formula, case, method, remark, result
diamond (carbon), "substitutional copper dopant, total spin moment of 2 μB in the +1 charge state and 3 μB in the 0 charge state", r²SCAN, the spin is unsure; this method missed its lab check, (+1/0) donor level above the valence band 0.54 eV; (+1/0) donor level below the conduction band 3.82 eV
O vacancy near the Al2O3/In-terminated InP(001) interface, "0.1 Å into the amorphous Al2O3 from interface 1, the upper cation-terminated (001) face of InP against Al2O3, total charge +1, reaction: H in the O vacancy → the vacancy + H on a nearby anion", HISS + transition-state theory with a kT/h prefactor, one path at one site in one model; not checked against measurements, log10 of the ZPE-corrected forward rate constant in s⁻¹ at 125 °C -5.0; log10 of the ZPE-corrected forward rate constant in s⁻¹ at 400 °C 2.5
SiH3F(ads) → SiH3(ads) + F(ads) on the Mo(321) surface, -, harmonic transition-state theory on optB88-vdW//rev-vdW-DF2, "the same calculation in rev-vdW-DF2 missed its lab check on barriers; it probably has a faster way to split; only an estimate, as no saddle converged", "log10(k_1/s⁻¹), forward step, T = 200 °C 6.1; log10(k_1/s⁻¹), forward step, T = 300 °C 7.3; log10(k_1/s⁻¹), forward step, T = 400 °C 8.1; log10(k_rev/s⁻¹) at 300 °C, per site at unit coverages -1.3; common logarithm of the reaction probability per molecule striking the surface from the gas at 300 °C 0.0"
gas-phase dissociation ZrCl(OEt)⁻ → Zr(OEt)⁻ + Cl, -, ωB97M-V//ωB97X-D3(BJ), not checked against measurements, dissociation energy at 0 K 5.87 eV
amorphous InGaZnO4 of low density (4.75 g/cm³), "O atom (bonded to 3 In and 1 Ga; 3.66 Å from the defect) at an O vacancy holding one H (charge -1; as H on metal; the missing O was bonded to 1 In, 1 Ga and 1 Zn; nearest metals Zn at 1.6 Å, Ga at 2.0 Å, In at 2.5 Å, Ga at 3.2 Å and Zn at 3.7 Å)", LAK on r2SCAN geometries, "such values missed their lab check; a learned potential made the glass; metals trap two of the electrons, and in HSE06 such forms are almost never as stable as charge +1; the sign means little, as η is near 1", ¹⁷O quadrupole coupling C_Q (eQV_zz/h) 2.29 MHz
layered hexagonal (held flat) ZnO, clamped to the wurtzite phase's (0001) plane at -2% biaxial strain, r2SCAN+rVV10, not checked against measurements, unit-cell dimension a 3.161 Å; c-axis lattice parameter 4.988 Å
Q³ α-cristobalite SiO2(101) surface (4.9 SiOH nm⁻²), "band of the Si-O stretch of OH bonded to Si (mixed with the motion of the slab's own bonds; one mode per cell) at the reacting site after the step O-HfCl3* + N2H4 → O-HfCl2(NHNH2)* + HCl (earlier: HfCl4 binds at O-H and loses Cl as HCl), lateral cell size 1.6 nm²", r2SCAN+rVV10, such values missed their lab check in r2SCAN+rVV10; the product may have lower forms, harmonic frequency ω 960 cm-1; ω_harm (D in place of H) 953 cm-1
neutral Ga–P bond hydrolysis in Ga(OH)2(H2O)–PH2 (GaP cluster model) in water, "microsolvated by 3 additional waters, hydrolysis in pure water", ωB97M-V/C-PCM//B3LYP-D4, this method missed its lab check; includes the metal's uptake of water; the metal may hold too few waters, "Gibbs energy change ΔG for forming the prereaction complex from the separated reactants at 25 °C -15.8 kJ mol⁻¹; TS1 Gibbs energy minus the sum of the isolated reactant Gibbs energies (H transfer, T = 25 °C) 59.1 kJ mol⁻¹; G(intermediate) − G(separated reactants) at 25 °C (bond intact, no new metal-bound group other than water) -2.0 kJ mol⁻¹; G(product complex) − G(separated reactants) at 25 °C -14.2 kJ mol⁻¹"
BH2 adsorbed on the Ru(0001) surface with 2.5 preadsorbed acetylacetonate ligands per nm², "1.59 nm² cell, acac: acetylacetonate", RPBE//rev-vdW-DF2, the same calculation in rev-vdW-DF2 missed its lab check on clean surfaces; the clean surface's cell may differ in width, change in adsorption energy relative to the clean surface (positive = weaker binding) 0.25 eV
gas-phase dissociative electron attachment e⁻ + SiCpH2 → SiCpH⁻ (rearranged) + H, -, ωB97M-V//ωB97X-D3(BJ), not checked against measurements, minimum energy thermochemically required for the reaction at 0 K 1.63 eV
the aqueous cleavage of the Si-N bond of Si(NH2)2(OH)-NHSiH3 (a cluster model of silicon nitride) by water (helped by H3PO4), "3 further explicit waters, etchant at 1 mol/L, associative path", r2SCAN-D4/SMD//B3LYP-D4, this method missed its lab check, "relative Gibbs energy of TS4 (hydrogen transfer, 25 °C, separated reactants taken as zero) -45.0 kJ mol⁻¹; G_rel of the 4th intermediate (adduct, 25 °C, separated reactants as reference) -57.3 kJ mol⁻¹; free energy of TS5 (Si-O bond breaking) at 25 °C with respect to the separated reactants -23.3 kJ mol⁻¹; Gibbs free energy of the fifth intermediate (adduct) relative to the separated reactants at 25 °C -60.5 kJ mol⁻¹; Gibbs free energy change ΔG from the free reactants to the 6th intermediate (adduct) at 25 °C -29.2 kJ mol⁻¹; Gibbs free energy of intermediate 7 (adduct) relative to the separated reactants at 25 °C -43.2 kJ mol⁻¹"
C11b WSi2(110)/TiN(111)/C11b WSi2(110) junction with 7 atomic layers of Ti-terminated rock-salt TiN, "stack listed bottom to top, 3:7:3 surface unit cells, maximum strain 1%, twist between close-packed rows of successive crystals 19° then 19°", r2SCAN + Landauer transport, "this method missed its lab check on sharp joins of pure metals; an idealized interface; sensitive to the cell, as the crystal has few channels", Sharvin-corrected specific resistance 8.97 fΩ m²; average electron reflection coefficient 55.1 %; ballistic Landauer conductance per unit area 0.06140 ×10¹⁵ S/m²
the aqueous reaction H2O + Sc(OH)2(OScF2(H2O))(H2O) → ScF2(OH)(H2O) + Sc(OH)3(H2O), "undissociated molecules at 1 mol/L in pure water, no explicit solvent", LC-ωPBE-D3(BJ)/SMD//B3LYP-D4, checked against only a few measurements, free energy of reaction ΔG_r (T = 25 °C) 36.9 kJ mol⁻¹
amorphous Si3N4 with 4.3×10¹⁴ cm⁻² NH2 and 4.3×10¹⁴ cm⁻² NH, "MoCl5 adsorbed on a full inhibitor layer of 1,2,4-triazole (bound by triazole + NH2* → C2H2N3* + NH3; 3.4 per nm²), lateral cell area: 1.16 nm²", HSE06-D3(BJ)//r2SCAN+rVV10, not checked against measurements; one patch of a glass that a learned potential made; the slab has a lower form, "adsorption energy of the intact molecule, negative when bound -1.56 eV"
amorphous Ga2O3, "H atom (of a hydroxyl; nearest O at 0.979 and 1.99 Å; its O has Ga at 1.96 Å (which has 4 O), Ga at 2.15 Å (6 O), Ga at 2.25 Å (5 O)) at interstitial H (charge +1; as a hydroxyl; nearest metals Ga at 2.5 Å, Ga at 2.7 Å, Ga at 2.8 Å, Ga at 2.8 Å and Ga at 2.8 Å)", LAK on r2SCAN geometries, "such values missed their lab check, which had only other elements; a learned potential made the glass", ²H quadrupole coupling constant C_Q 0.254 MHz; quadrupolar asymmetry parameter η_Q 0.03
Gd-substituted m-phase HfO2 (P21/c) with a Gd cation fraction of 12.5% and a compensating O-vacancy fraction of 3.12%, "fully relaxed, single Hf28Gd4O62 SQS", r²SCAN, not checked against measurements, shortest lattice parameter of the pseudocubic cell 5.168 Å; intermediate axis length of the pseudocubic unit cell 5.215 Å; largest of the three pseudocubic cell lengths 5.329 Å